Calculated properties

r2SCAN+rVV10 gives monoclinic HPSe3Tl (No. 12) a computed direct band gap with SOC of 1.28 eV.

r2SCAN+rVV10 predicts that triclinic C14H6BiClN2O4 (No. 2) has a computed direct band gap with SOC of 2.40 eV.